| compound | symmetry | system | theory | remark | calculated E_gap [eV] | experimental value |
|---|---|---|---|---|---|---|
| CaSrHf2O6 | P4/mmm | at 2.5 GPa | HSE06@PBE | - | 5.6 | - |
| WTaS4 | P-3m1, No. 164 | - | GGA-PBE | - | 0.0 | - |
| LaYO3 | P3m1 | +1.2% uniaxial strain along [1-100] | GW (G₀W₀@PBE) | - | 5.6 | - |
| ZrHfO4 | P-4m2, No. 115 | uniaxial strain ∥ [110]: +2% | HSE06@PBE | - | 6.1 | - |
| wurtzite GaN | - | (11-20)-plane biaxial strain: +2.4%, cell clamped out of plane | PBE0@PBE | - | 3.1 | unstrained GaN (wurtzite, P63mc): band gap = 3.42 eV (300 K) |
| GeFe2O4 | Fd-3m, No. 227 | ferromagnetic | r2SCAN+rVV10 | - | 0.0 | GeFe2O4 (spinel, Fd-3m): optical gap = 2.3 eV (single crystal, approximate, optical absorption edge) |
| GeBi2Te4 | - | two-dimensional crystal | vdW-DF2 | - | 0.9 | - |
| Al2GaAsSb2 | Imm2, No. 44 | - | r²SCAN | - | 0.8 | - |
| Ge5SiN8 | R-3m, No. 166 | (11-20) in-plane biaxial strain of +2.25% | RPBE | - | 1.5 | - |
| PbF4 | I4/mmm, No. 139 | - | GW (G₀W₀@PBE) | - | 3.8 | - |
| CuCsS2 | Cmcm, No. 63 | - | HSE03 | - | 1.5 | - |
| Cr3Ge | Pm-3n, No. 223 | (001) in-plane biaxial strain of -1% | r²SCAN | - | 0.0 | unstrained Cr3Ge (A15, Pm-3n): band gap = 0 eV (a metal, no gap) |
| SiO2 | P1, No. 1 | - | HSE06@PBE | - | 7.5 | SiO2 (amorphous, fused silica): band gap = 9.0 eV (298 K) |
| Ti5HfSi6 | Pmmm, No. 47 | - | GGA-PBE | - | 0.0 | - |
| Pt3PdGe2Si2 | Pm | +1.6% uniaxial strain along [001] | MS2 | - | 0.0 | - |
| MgNaAs | P4/nmm, No. 129 | (001) in-plane biaxial strain of -0.75% | optB86b-vdW | - | 1.1 | - |
| Pb3Se2Te | Immm, No. 71 | - | WC | - | 0.3 | - |
| Ni3PdCo2Fe2 | Pmm2, No. 25 | (001)-plane biaxial strain: +3%, cell clamped out of plane | GGA-PBE | - | 0.0 | - |
| MoO3 | - | two-dimensional crystal, in-plane uniaxial ε = +0.5%, ⊥ shortest lattice translation | r²SCAN | - | 2.3 | - |
| YInB2N4 | Cm | - | GGA-PBE | - | 0.7 | - |
| Al4SrO7 | C2/c, No. 15 | uniaxial strain ∥ [100]: -3.6% | GGA-PBEsol | - | 3.8 | Al4SrO7 (C2/c): optical gap = 5.11 eV (powder, doped with 15% Dy3+, combustion synthesis, UV absorption) |
| Mo3WS8 | P-6m2, No. 187 | - | HSE06@PBE | doubtful: the k-points may have missed a band edge, or a crossing of bands | 1.3 | - |
| Ti3Ba4O10 | Cmce, No. 64 | uniaxial strain ∥ [010]: -2.25% | LDA | - | 1.7 | - |
| Sc2BN3 | P3m1, No. 156 | - | B3LYP | - | 3.3 | - |